When a full inhibitor layer of bis(dimethylamino)dimethylsilane (bound by SiMe2(NMe2)2 + H* → SiC4H12N* + C2H7N) on amorphous TiO₂ film surface with an areal OH density of 4.1/nm² (1.46 nm² periodic slab, molecular surface concentration 2.0 nm⁻²) is calculated with ωB97M-V//r²SCAN+rVV10 (remark: r2SCAN+rVV10 missed its lab check on layers' densities and losses; one patch of a glass that a learned potential made), the average ΔE of reaction per molecule is -1.36 eV and the re-adsorption reaction energy of the least strongly bound molecule is -1.17 eV.

We ran r²SCAN-D4//ωB97X-D3(BJ) on gaseous RuO2Br⁺ (triplet, cation of: bromodioxoruthenium) (remark: the singlet is spin-contaminated, so the true gap may differ much; a ground state's spin is unsure) and found that its S–T gap E_singlet − E_triplet (without ZPVE) is 0.00 eV.

We ran rev-vdW-DF2//r²SCAN+rVV10 on the reaction O-H* + O-Hf(OH)3* → (O)2Hf(OH)2* + H2O (condensation; following O-H* + HfCl4 → O-HfCl3* + HCl and then O-HfCl3* + H2O → O-HfCl2(OH)* + HCl and then O-HfCl2(OH)* + H2O → O-HfCl(OH)2* + HCl and then O-HfCl(OH)2* + H2O → O-Hf(OH)3* + HCl; the grafted Hf is bonded to one O and one OH of the surface) on amorphous SiO2 with 4.1 OH per nm² (1.45 nm² cell) (remark: not checked against measurements; may be largely strain; one patch of a glass that a learned potential made) and found that its reaction energy ΔE_r to the isolated products is 0.45 eV, its energy of reaction to the adsorbed products (desorption not included) is 0.03 eV and its energy of desorption of the gaseous product is 0.42 eV.

We ran LAK on r²SCAN geometries on an O atom (bonded to 1 In and 2 Ga; 2.98 Å from the defect) at an O vacancy holding one H (charge +1; as H on metal; the missing O was bonded to 2 In and 1 Ga; nearest metals Ga at 1.9 Å, In at 2.4 Å, In at 2.9 Å, Zn at 3.3 Å and Zn at 4.0 Å) in low-density a-InGaZnO₄ (ρ = 4.75 g/cm³) (remark: such values missed their lab check; a learned potential made the glass) and found that its C_Q (e²qQ/h) of ¹⁷O is 4.51 MHz.

When an O atom (bonded to 2 Ga and 1 Zn; 2.97 Å from the defect) at an O vacancy holding one H (charge +1; as H on metal; the missing O was bonded to 2 Ga and 1 Zn; nearest metals Ga at 1.8 Å, Zn at 2.2 Å, Ga at 2.8 Å, Ga at 3.1 Å and Ga at 3.3 Å) in a-Ga-Zn-O (cation ratio Ga:Zn = 2:1) is calculated with LAK on r²SCAN geometries (remark: such values missed their lab check; a learned potential made the glass), the C_Q (e²qQ/h) of ¹⁷O is 3.86 MHz.

When the elementary step (CH₃)₃CNH₂* → (CH₃)₃CNH* + H* on Si-terminated MoSi₂(101̄1) (hexagonal phase) is calculated with harmonic transition-state theory on r²SCAN+rVV10//rev-vdW-DF2 (remark: the same calculation in rev-vdW-DF2 missed its lab check on barriers), the decadic logarithm of the forward rate coefficient in s⁻¹ at 200 °C is 6.5, the decadic logarithm of the forward rate coefficient in s⁻¹ at 300 °C is 7.6, the decadic logarithm of the forward rate coefficient in s⁻¹ at 400 °C is 8.4, the log10 of the reverse rate constant in s⁻¹ at 300 °C, per site at unit coverages is 1.1 and the log10 of the reactive sticking probability at 300 °C is 0.0.

We ran optB88-vdW//rev-vdW-DF2 on surface-bound SiH₂I₂ on (210)-oriented TiSi (silicon termination, axial lengths b < c < a) (remark: the same calculation in rev-vdW-DF2 missed its lab check; some starts fell apart, so it may be short-lived) and found that its E_ads (negative if bound) is -2.01 eV and its formation energy E_f with respect to gaseous HI, SiH₄ and H₂ is -3.38 eV.

We ran DFT (r2SCAN) on an O atom (bonded to 2 In and 1 Ga; 3.12 Å from the defect) at interstitial H (charge -1; as a hydroxyl; nearest metals Ga at 2.3 Å, Ga at 2.8 Å, In at 2.9 Å, Zn at 2.9 Å and In at 3.3 Å) in a-InGaZnO (In:Ga:Zn = 2:2:1) (remark: not checked against measurements; a learned potential made the glass; metals trap two of the electrons, and in HSE06 such forms are almost never as stable as charge +1; includes a lasting rearrangement of the glass; without the cell's charged background, about 0.2 eV higher per unit of positive charge; with the core hole its sign may differ) and found that its initial-state ΔBE(O 1s) vs. the O mean in the defect-free film is -0.46 eV and its initial-state O 1s core-level binding energy shift relative to the same atom in the defect-free structure is 0.16 eV.